crystal  space group  method  average volume per atom [Å³ per atom]
VHfNbC3  P-3m1  r2SCAN+SOC  10.9